F4K3O2TiTl in Cm, monoclinic by G₀W₀@r²SCAN (with r²SCAN's spin-orbit coupling added) => calculated least direct gap by G0W0 with spin-orbit coupling 5.26 eV, calculated excess of the least direct gap over the band gap by G0W0 with spin-orbit coupling 1.01 eV
ScInSe2 in R-3m by G₀W₀@r²SCAN (with r²SCAN's spin-orbit coupling added) => calculated least direct gap by G0W0 with spin-orbit coupling 1.77 eV, calculated excess of the least direct gap over the band gap by G0W0 with spin-orbit coupling 0.88 eV